Calculations on SrAg4In (space group F-43m) with rev-vdW-DF2 yield a formation energy of -0.23 eV per atom.

Calculations on rhombohedral In2Al3As4Bi (space group R3m) with GGA-PBEsol yield a formation energy of -0.20 eV per atom.